| Compound | System | Functional | Remark | Result |
|---|---|---|---|---|
| a-GaZnO (Ga:Zn = 5:1) | Ga atom (neighbours O at 1.84, 1.89 and 1.92 Å; H at 1.52 Å; nearest metal Zn at 2.87 Å; 1.52 Å from the defect) at an O vacancy holding two H (charge 0; as two H on metals; the missing O was bonded to 3 Ga; nearest metals Ga at 1.9 Å, Ga at 2.1 Å, Ga at 2.6 Å, Ga at 3.0 Å and Ga at 3.4 Å) | HSE06 on r²SCAN geometries | such values missed their lab check; a learned potential made the glass | quadrupole coupling C_Q of ⁷¹Ga -29.3 MHz; field-gradient asymmetry η 0.52 |
| amorphous Ga2O3 | Ga atom (bonded to 4 O; 2.94 Å from the defect) at an O vacancy holding two H (charge +2; as one H on metal and a hydroxyl; the missing O was bonded to 3 Ga; nearest metals Ga at 1.8 Å, Ga at 1.9 Å, Ga at 2.3 Å, Ga at 3.0 Å and Ga at 3.7 Å) | DFT (r2SCAN) | such values missed their lab check; a learned potential made the glass | quadrupole coupling C_Q of ⁷¹Ga -12.6 MHz; field-gradient asymmetry η 0.80 |
| a-GaZnO (Ga:Zn = 2:1) | Ga atom (bonded to 4 O at 1.80 to 1.88 Å), sample 5, generated by quenching, no defect introduced | HSE06 on r²SCAN geometries | such values missed their lab check; a learned potential made the glass | quadrupole coupling C_Q of ⁷¹Ga -17.7 MHz |
| amorphous indium gallium zinc oxide with an atomic ratio of In:Ga:Zn = 1:4:1 | Ga atom (bonded to 5 O; 3.79 Å from the defect) at an O vacancy (charge 0; the missing O was bonded to 3 In and 1 Ga; nearest metals Ga at 1.6 Å, In at 1.8 Å, In at 2.6 Å, In at 2.7 Å and Ga at 3.2 Å) | HSE06 on r²SCAN geometries | such values missed their lab check; a learned potential made the glass | quadrupole coupling C_Q of ⁷¹Ga -12.9 MHz |
| a-InGaO (In:Ga = 1:2) | Ga atom (bonded to 5 O; 3.04 Å from the defect) at interstitial H (charge -1; as H on metal; nearest metals Ga at 1.7 Å, In at 1.9 Å, Ga at 3.0 Å, Ga at 3.3 Å and In at 3.3 Å) | HSE06 on r²SCAN geometries | such values missed their lab check; a learned potential made the glass; usually not the lowest form at this charge | quadrupole coupling C_Q of ⁷¹Ga 15.9 MHz |
| amorphous In-Ga oxide (In:Ga = 1:5) | Ga atom (bonded to 5 O; to 4 O without the defect; 3.16 Å from the defect) at an O vacancy with two H 4.0 and 5.8 Å away (charge +2; as one H on metal and a hydroxyl; the missing O was bonded to 3 Ga; the metals nearest to the vacant site are Ga at 2.1 Å, Ga at 2.2 Å, Ga at 2.6 Å, Ga at 2.8 Å and Ga at 3.0 Å) | DFT (r2SCAN) | such values missed their lab check; a learned potential made the glass; includes a lasting rearrangement of the glass | quadrupole coupling C_Q of ⁷¹Ga -21.5 MHz; field-gradient asymmetry η 0.29 |
| amorphous indium gallium zinc oxide with an atomic ratio of In:Ga:Zn = 2:3:1 | Ga atom (neighbours O at 1.87, 1.87, 1.97 and 2.01 Å; H at 1.69 Å; nearest metal Ga at 3.19 Å; 1.69 Å from the defect) at an O vacancy with one H 4.2 Å away (charge -1; as H on metal; the missing O was bonded to 2 In and 2 Ga; the metals nearest to the vacant site are In at 1.6 Å, Zn at 1.8 Å, Ga at 1.9 Å, Ga at 3.1 Å and Ga at 3.6 Å) | LAK on r²SCAN geometries | such values missed their lab check; a learned potential made the glass; it may ionize in a larger cell; metals trap two of the electrons, and in HSE06 such forms are almost never as stable as charge +1 | quadrupole coupling C_Q of ⁷¹Ga -7.8 MHz; field-gradient asymmetry η 0.37 |